Computed values

In6Sb2AsP3 in P31m; PBE+D3 (remark: doubtful: it includes the strain energy of another functional's geometry); energy of mixing from In2AsP and In2SbP in the P3m1 structure -0.962 meV/atom